{"compound": "NaTl", "space_group": "P63/mmc", "system": "r2SCAN lattice parameters and atomic positions", "method": "LAK + Boltzmann transport with a constant mean free path", "remark": "the same calculation in r2SCAN missed its lab check; so anisotropic that a polycrystal's value can lie far from the mean", "apparent carrier density 1/(e·abs(⟨R_H⟩)) at 295 K [×10²² cm⁻³]": 0.0899, "Hall mobility per nm of mean free path at 295 K [cm²/(V s)]": 12.1}